Computed values

We ran r2SCAN on HSE06 geometries on a complex of interstitial H and a Ga vacancy in cubic gallium monoarsenide (charge 0, spin 1, about Cs symmetry, nucleus: As with 3 Ga at 2.44 to 2.46 Å, with the most spin, mean of 2 alike) (remark: the ground state is unsure) and found that its quadrupole coupling eQVzz/h of ⁷⁵As is 48.1 MHz and its net spin on the atom (in its Voronoi cell) is 0.381 electrons.